Computed values

formula & system & functional & remark & neutral SiH3 removal energy at frozen geometry [eV] \\
\hline
Si(111), with one H on each top Si atom, then modified (added H: 5.2 per nm²) & recoil ejection of SiH3 from the surface, entire SiH3 fragment knocked perpendicularly away from the surface, initially held by 1 Si–Si bond with its Si atom 0.55 Å lower than the highest atom, lateral cell area 1.15 nm², 0 K & HSE06 on r2SCAN geometries & the same calculation in r2SCAN missed its lab check on differences between elements' cohesive energies & 2.95 \\